DFT results

NbRh$_2$Zn (space group I4/mmm), neutral $\mathrm{Rh_{Nb}}$, periodic cell with 32 atoms; r2SCAN+SOC; density of states within about 0.4 eV of the Fermi level 0.414 states/eV per atom